Simulation summary

formula & symmetry & system & functional & Fröhlich scattering rate for holes in the pristine material at 600 K [per ps] & hole deformation potential Ξ_h [eV] & ε_inf specified in the AMSET settings & relative permittivity ε_r (static, AMSET input) & effective polar optical phonon energy [meV] \\
\hline
Na2ZnPbSn4 & P1 & temperature: 600, carriers: holes, doping: 19 & DFT-r2SCAN & 20.6 & 2.1 & 26.1 & 31.4 & 12 \\